Cu segregant at the coincidence interface between Rh(111) and β-Si3N4(0001), one solute atom per 1.56 nm², with Si3N4 strained 2% and 2% to fit a 25:3 surface-cell match at 30° rotation
functional: r2SCAN
remark: this method missed its lab check; an idealized interface, with no sites tried inside the Si3N4; the host has moments that may be an artifact; may not be fully relaxed
Rice-Wang ΔW_sep per solute, solute retained on the cleaved Rh surface (< 0 embrittling): 0.18 eV
solute-induced change in work of separation, with the solute on the Rh side after fracture: 0.02 J/m2

interstitial H in a non-crystalline In-Ga-Zn mixed oxide (In:Ga:Zn = 2:2:1 by moles of metal), charge state -1, H–Zn bond 1.91 Å, H–In bonds 1.93 and 2.08 Å, shortest H–O distance 2.45 Å
functional: r2SCAN
remark: a learned potential made the glass; this method's wavenumbers just missed their lab check
maximum harmonic vibrational wavenumber of H: 1299 1/cm
QTAIM charge of H: -0.48 e